Crystal; Case; Theory; Remark; Result
silanol-terminated SiO2(101) in the α-cristobalite structure, α_OH = 4.9 OH/nm² (single silanols only); "reaction O-Ga(NMe2)2* + H → O-Ga(NMe2)(NMeCH2)* + H2 (hydrogen abstraction by a radical; following O-H* + Ga(NMe2)3 → O-Ga(NMe2)2* + HNMe2; the grafted Ga is bonded to one O and one OH of the surface), periodic surface cell, 1.63 nm²"; r²SCAN+rVV10; "not checked against measurements; includes a rearrangement after desorption"; energy cost of desorbing the gaseous product from the surface -0.09 eV
half-SH, half-H terminated Ge(100)-(2×1) surface (one of each per dimer, every SH on the same side of the row); etch step (*Ge)2(*GeH)Ge(SH) + H2O(g) + H2O(g) → (*Ge)(*GeH)Ge(OH)(SH) + *GeH + H2O(g) (H2O breaking the Ge-Ge back bond, with a second H2O as the proton's relay), Ge site with initial Ge–S 2.26 Å and Ge–Ge 2.45/2.46/2.50 Å, 1.28 nm² cell; HSE06-D3(BJ)//r²SCAN+rVV10; "not checked against measurements; a better way to the gas may need less"; desorption energy of the gaseous reaction product 0.52 eV
β-Si3N4(0001) (OH: 6.0 nm⁻², NH: 6.0 nm⁻²); "etch step (*N)2SiF2 + HF(g) + H2O(g) → (*N)SiF3 + *NH + H2O(g) (HF breaking the Si-N back bond, with H2O as the proton's relay; once the site has reacted with 1 HF; the site also has a dative bond to *NH2), supercell cross-section 1.50 nm²"; RPBE//r²SCAN+rVV10; "not checked against measurements; a better way to the gas may need less; the surface is metastable, as it has a lower form"; energy required to desorb the volatile reaction product 0.19 eV
hydroxylated α-Al2O3(0001) slab carrying 15.3 bridging OH groups per square nanometre; reaction O-H* + Ta(NtBu)(NMe2)3 → O-Ta(NtBu)(NMe2)2* + HNMe2 (first ligand exchange), slab area 1.37 nm² per cell; RPBE//r²SCAN+rVV10; "not checked against measurements; includes a rearrangement after desorption; other bonds change too"; ΔE for desorption of the volatile product -1.68 eV